Computed values

Task: estimate the r2SCAN result for ordered W$_{2.5}$Mo$_{0.5}$Cr$_2$ (P4/mmm).
Answer: Fermi-level DOS projected onto W 5d orbitals (per eV per W atom) 0.23, Fermi-level DOS projected onto Mo 4d orbitals (per eV per Mo atom) 0.49 and Fermi-level DOS projected onto Cr 3d orbitals (per eV per Cr atom) 0.64